trigonal Ga₂Al₄AsSb₅ (P3m1) by r2SCAN -> E_form -0.28 eV atom⁻¹
rhombohedral SrIn₂As₂ (R3̄m) by SevenNet-l3i5 (machine-learned potential) -> E_form -0.63 eV atom⁻¹
tetragonal TaZrCo₄Mo₂ (P4̄m2) by PET-OMat-S (machine-learned potential) -> E_form 0.14 eV atom⁻¹
monoclinic Ca₂LaRuO₆ (C2/m) by HSE06 -> E_form -2.48 eV atom⁻¹
V3Al (P4/mmm) by vdW-DF-cx (remark: doubtful: it includes the strain energy of another functional's geometry) -> E_form -0.11 eV atom⁻¹
Pb5Zn2Se3Te4 (Imm2) by PBEsol -> E_form -0.33 eV atom⁻¹
orthorhombic Fe₃PtPdNi₇ (Fmmm), 80% unlike-species pairs, Fmmm ordering by PBEsol -> E_form -0.09 eV atom⁻¹
tetragonal Ti₃AuIn₂ (P4/mmm) by TPSS -> E_form -0.26 eV atom⁻¹